Simulation summary

- NdNiCl in P-3m1: HSE06 (remark: 4f levels left out) calculated energy band gap 0.5 eV
- Ba₂Ag₂Te₃ in C2/m, temperature: 300: Boltzmann equation in the hybrid HSE06 average κL at 300 K (HSE06, BTE) 0.51 W/(m K), lowest principal lattice thermal conductivity (LTC) at 300 K from an HSE06 phonon BTE calculation 0.42 W/(m K), max-to-min anisotropy ratio of the phonon thermal conductivity at 300 K from HSE06 BTE calculations 1.49, average fractional linewidth Γ/ω at T = 300 K from the HSE06 phonon BTE 7.23 %, coherence (tunnelling) conductivity normalised to total κL at 300 K (HSE06 + BTE) 27.48 %